Formula	Symmetry	Functional	Result
intermetallic FeAu5	No. 12	r²SCAN	Fe 3d electron count per atom (filled states) 6.5; occupied Fe 3d band center relative to the Fermi level -3.23 eV; Au 5d electron count per atom (filled states) 9.7; occupied Au 5d band center relative to the Fermi level -4.50 eV
intermetallic Sc2IrGa3	No. 194	r²SCAN	plasma frequency ωp 0.87 eV; Fermi-surface rms average of vF 1.76 ×10⁵ m/s; product of electrical resistivity ρ and carrier mean free path λ 150 ×10⁻¹⁶ Ω m²; ωp,min 0.78 eV; largest intraband plasma frequency 1.02 eV; resistivity scaling figure of merit ρλ for the best axis 129 ×10⁻¹⁶ Ω m²
intermetallic HfZrPd	No. 129	r²SCAN	L* value 82; CIE a* 2; yellowness (b*) 5; CIELAB chroma 5
FOTi	No. 10	r2SCAN+U	formation energy per atom -3.3 eV/atom